Calculated properties

Compound & Case & Method & Remark & Result \\
\hline
HCO adsorbate on IrSi(011) with Si termination, indexed with axes b < a < c & - & rev-vdW-DF2 & - & net charge of the adsorbed species by Bader analysis -0.62 e; change in work function due to adsorption of one adsorbate per 1.57 nm² -0.09 eV; highest unscaled harmonic adsorbate frequency ω$_{max}$ 2962 cm-1 \\
C$_2$H$_4$ on fluorinated m-HfO$_2$(001) (7.6 bridging F/nm²) & intact molecule, surface coverage 0.95 nm^-2 & r2SCAN+rVV10 & not checked against measurements; one of several forms of this termination; the surface is metastable, as it has a lower form & adsorption energy, negative when adsorption is favourable -0.66 eV \\
OH-terminated amorphous SiO$_2$ (4.1 OH nm⁻²) & tetrakis(dimethylamido)hafnium adsorbed on a full inhibitor layer of butanoic acid (bound by nPrCOOH + OH* → C4H7O2* + H2O; 3.4 per nm²), 1.45 nm² supercell & transition-state theory on r2SCAN+rVV10 & not checked against measurements; one patch of a glass that a learned potential made; the slab has a lower form; with estimated vibrations & Arrhenius E$_a$ for molecular desorption at 250 °C 0.73 eV; log10 of the pre-exponential factor for molecular desorption in s⁻¹ at 250 °C 19.1; log10 of the first-order rate constant for molecular desorption in s⁻¹ at 150 °C 10.4; log10 of the first-order rate constant for molecular desorption in s⁻¹ at 250 °C 12.1 \\
Cl⁺ formation from LuCl⁺ by Lu loss in the gas phase & - & ωB97M-V//ωB97X-D3(BJ) & not checked against measurements; includes a large, rough spin-orbit shift; an atom's spin-orbit lowering may be too small & reaction energy for dissociation at 0 K 11.40 eV \\